Calculated properties

Calculations on tetragonal scheelite lutetium orthoniobate with r2SCAN yield an ε$_s$ of 20. Measurements on LuNbO4 (C2/c) find a static permittivity of 17.4 (ceramic, microwave frequency (GHz)).
Calculations on monoclinic Sr$_2$AuBiO$_6$ (C2/m) ((010)-plane biaxial strain: +1.6%) with r2SCAN yield an ε$_s$ of 15.
With PBEsol, we obtain for monoclinic Cs$_2$Li$_3$I$_5$ (C2/m) (P = 2 GPa) an ε$_s$ of 7.
With PBEsol, we obtain for trigonal Be$_3$Mg$_3$S$_5$Te (P3m1) an ε$_s$ of 8.
With r2SCAN+D3(BJ), we obtain for Al2 Ga1 In1 O6 (R3m) an ε$_s$ of 13.
Calculations on K2TlTaSe4 (I-42m) (-3.6% biaxial strain in the (001) plane) with PBEsol yield an ε$_s$ of 14.
With PBEsol, we obtain for monoclinic Bi$_2$InTeSe$_3$Cl (Cm) (remark: doubtful) an ε$_s$ of 54.
Calculations on rhombohedral caesium nitrate (R3m) with PBEsol yield an ε$_s$ of 5. In experiments on CsNO3 (phase not stated), the static permittivity is 8.3 (single crystal, along c, 298 K, at 500 kHz).